Calculated properties

With r2SCAN, we obtain for MoWO6 (P4mm, #99) (-0.8% uniaxial strain along [110]) an average volume per atom of 14.0 Å^3/atom. With r2SCAN, we obtain for Ge3Sn8C (P3m1, #156) (+3% biaxial strain in the (0001) plane) an average volume per atom of 30.2 Å^3/atom. Calculations on BaHfTa2O8 (P-3m1, #164) with PBEsol yield an average volume per atom of 17.8 Å^3/atom. With PET-OMat-S (machine-learned potential), we obtain for Hf2TiMoO8 (C2/m, #12) an average volume per atom of 12.0 Å^3/atom.